Calculated properties

When S6 Sn2 V1 (R-3) (constrained to the ZrSn2S6 lattice) is calculated with r²SCAN+D3(BJ), the ⟨dNN⟩ is 2.444 Å and the average of the 6 shortest interatomic distances from the V site is 2.402 Å.

We ran DFT (r2SCAN) on Ag1 Lu1 O1 S1 (Cmme) (constrained to the LuAuOS lattice) and found that its ⟨dNN⟩ is 2.314 Å and its average of the 2 shortest interatomic distances from the Ag site is 2.423 Å.

When SnO2 (Pnma) (on the lattice of PbO2) is calculated with DFT (r2SCAN), the ⟨dNN⟩ is 2.100 Å and the average of the 7 shortest interatomic distances from the Sn site is 2.211 Å.

When Cs2 F1 I3 V1 (Immm) (+3% strain along [010], no Poisson relaxation) is calculated with hybrid DFT (HSE06), the ⟨dNN⟩ is 2.962 Å, the shortest V nearest-neighbour distance is 2.153 Å and the d_max from V to its first coordination shell is 2.153 Å.